Compound, Space group, System, Theory, Remark, Result, measured
YZn6Sb, P4/mmm, -, HSE06, -, density of states N(E) averaged over approximately EF ± 0.2 eV 0.379 states/eV per atom, -
Zn3Pt6CoNi2, C2/m, on the lattice of Mg3Pt6CoNi2, GAM, doubtful: it relaxed to a cell whose proportions differ from the given one's by over 8%, density of states N(E) averaged over approximately EF ± 0.4 eV 0.956 states/eV per atom; spin polarization near EF -65.45 %; largest local spin magnetic moment μ_spin 2.202 μB, -
Sc2InN3, P21/m, -, r2SCAN, without LO-TO splitting, maximum zone-center phonon frequency (no LO-TO splitting) 638 1/cm, -
tetragonal Al2Au3Sc, P4/mmm, -, PET-MAD-S 1.6 (machine-learned potential), -, atomic volume 17.3 A^3/atom, -
MgCd2SnO4, R3m, -, r2SCAN, -, density 5.702 g/cc; mean NN distance 2.124 Å; unit cell dimension a 3.460 Å; c lattice constant 36.39 Å; average Sn-site bond length (4 nearest neighbors) 2.317 Å, -
rhombohedral Si4GeSn3, R3m, "(0001) biaxial strain, ε = +2%", HSE06, doubtful, total energy per atom referenced to zero strain 8.276 meV atom⁻¹, -
Pt2CdGa, P4/mmm, -, HSE06, -, density of states N(E) averaged over approximately EF ± 0.2 eV 0.218 states/eV per atom, -
Sr2NiCuSb2, P-6m2, -2.4% biaxial strain in the (0001) plane, MACE-MPA-0 (machine-learned potential), without LO-TO splitting, maximum zone-center phonon frequency (no LO-TO splitting) 203 1/cm, -
tetragonal Ag2KSbSe4, I-42m, "(100) biaxial strain, ε = +0.5%", LDA, -, density of states N(E) averaged over approximately EF ± 0.2 eV 0.034 states/eV per atom, -
tetragonal SnRh2Y, I4/mmm, -, r2SCAN, "doubtful: differences from other cells or methods may come from unequal k-meshes, smearings or other settings; without LO-TO splitting", maximum zone-center phonon frequency (no LO-TO splitting) 211 1/cm, -
La2YFeRu2Si6, C2, -, LDA, doubtful: it includes the strain energy of another functional's geometry, "E_mix (ref. La2YFe3Si6 and La2YRu3Si6, both C2/m) -1.794 meV atom⁻¹", -
rhombohedral AuBa2N, R-3m, -, mTASK, doubtful, hole conductivity effective mass (directional harmonic mean) 0.582 m0, -
monoclinic AlGaIn2P4, Pm, [010] axis strained uniaxially by -3%, HSE06, -, calculated band gap 1.62 eV, "unstrained Al0.25Ga0.25In0.5P (alloy, F-43m): band gap = 2.25 eV (disordered alloy, at direct-indirect crossover composition)"
trigonal ZnBe3S3Se, P3m1, -, PBEsol, -, enthalpy of formation -0.93 eV/atom, -
tetragonal B2AsSb, P-4m2, "under uniaxial strain of -2.25% in the [001] direction, other dimensions fixed", DD-r2SCANH, -, calculated Eg (direct) 1.257 eV, -
rhombohedral CdHgSTe, R3m, -, r2SCAN, -, density 6.462 g/cc; mean NN distance 2.628 Å; unit cell dimension a 4.407 Å; c lattice constant 43.32 Å; average Cd-site bond length (4 nearest neighbors) 2.703 Å, -